crystal & system & theory & remark & result \\
\hline
clean (110) surface of tungsten & tetrakis(dimethylamido)hafnium adsorbed on a full inhibitor layer of phenol (bound by phenol → C6H5O* + ½ H2; 2.7 per nm²), 1.48 nm² surface unit cell & transition-state theory on optB88-vdW//r2SCAN+rVV10 & not checked against measurements; with estimated vibrations & Arrhenius activation energy E$_a$,des for desorption of the intact molecule, T = 250 °C 1.07 eV; log10 of the molecular desorption rate constant in s⁻¹ at 150 °C 6.3; log10 of the molecular desorption rate constant in s⁻¹ at 250 °C 8.8; log10 of the molecular desorption rate constant in s⁻¹ at 350 °C 10.4 \\
bare TiN(100) surface & (1,3-cyclohexadiene)(p-cymene)ruthenium adsorbed on a full inhibitor layer of bis(dimethylamino)dimethylsilane (bound by SiMe2(NMe2)2 → SiC4H12N* + C2H6N*; 1.1 per nm²), 1.78 nm² surface unit cell & transition-state theory on optB88-vdW//r2SCAN+rVV10 & not checked against measurements; with estimated vibrations & Arrhenius activation energy E$_a$,des for desorption of the intact molecule, T = 250 °C 0.90 eV; log10 of the molecular desorption rate constant in s⁻¹ at 150 °C 8.1; log10 of the molecular desorption rate constant in s⁻¹ at 250 °C 10.2; log10 of the molecular desorption rate constant in s⁻¹ at 350 °C 11.6 \\
amorphous HfO$_2$ with 6.7×10¹⁴ OH/cm² & HfCl4 adsorbed on a full inhibitor layer of CF3C2H4SH (bound by CF3C2H4SH + OH* → C3H4SF3* + H2O; 3.3 per nm²), less one molecule per cell,, 1.19 nm² surface unit cell & transition-state theory on ωB97M-V//r2SCAN+rVV10 & not checked against measurements; one patch of a glass that a learned potential made; with estimated vibrations & Arrhenius activation energy E$_a$,des for desorption of the intact molecule, T = 250 °C 1.66 eV; log10 of the molecular desorption rate constant in s⁻¹ at 150 °C -2.5; log10 of the molecular desorption rate constant in s⁻¹ at 250 °C 1.3; log10 of the molecular desorption rate constant in s⁻¹ at 350 °C 3.8 \\
clean (0001) surface of cobalt & H2O adsorbed on a full inhibitor layer of acetylacetone (enol) (bound by Hacac → C5H7O2* + ½ H2; 2.7 per nm²), 1.47 nm² surface unit cell & transition-state theory on r2SCAN+rVV10 & this method missed its lab check on layers' densities and losses & Arrhenius activation energy E$_a$,des for desorption of the intact molecule, T = 250 °C 0.29 eV; log10 of the prefactor of molecular desorption in s⁻¹ at 250 °C 14.3; log10 of the molecular desorption rate constant in s⁻¹ at 150 °C 10.9; log10 of the molecular desorption rate constant in s⁻¹ at 250 °C 11.6; log10 of the molecular desorption rate constant in s⁻¹ at 350 °C 12.0; log10 of the molecular desorption rate constant in s⁻¹ at 450 °C 12.3 \\